{"compound": "HfZrO4", "space_group": "Pc, no. 7", "system": "yttrium–lanthanum defect pair (YZr–LaHf), polar orthorhombic phase, Hf and Zr in alternate (001) planes, charge 0, atom: Y with 7 O at 2.19 to 2.35 Å, part of the defect", "method": "HSE06 ΔSCF on r2SCAN geometries", "remark": "such values missed their lab check, which had only other elements", "Y 3d XPS chemical shift vs. Y on the Hf site (q = -1) [eV]": 0.28}
{"compound": "HfSiO4", "space_group": "I4_1/amd, no. 141", "system": "hydrogen–yttrium defect pair (H_{i}–Y_{Hf}), charge 0, atom: Y with 8 O at 2.15 to 2.40 Å and 1 H at 2.53 Å, part of the defect", "method": "PBEsol ΔSCF on r2SCAN geometries", "remark": "such values missed their lab check, which had only other elements", "Y 3d XPS chemical shift vs. Y on the Hf site (q = -1) [eV]": 0.49}
{"compound": "cubic Y2O3", "space_group": "Ia-3", "system": "N on O's site next to a vacancy of Y, charge +2, on the Y site with 6 O at 2.25 to 2.33 Å, atom: Y with 5 O at 2.17 to 2.28 Å, 2.4 Å from the defect", "method": "HSE06 ΔSCF on r2SCAN geometries", "remark": "such values missed their lab check, which had only other elements", "ΔEB(Y 3d) relative to the same site in the perfect lattice [eV]": 0.83, "Y 3d XPS chemical shift vs. the mean of all yttrium sites in the defect-free crystal [eV]": 0.80}